According to DD-PBE0, lead zirconium oxide (space group Pbam, No. 55) (+3% biaxial strain in the (001) plane, other dimensions held) has a computed lowest direct bandgap of 4.250 eV.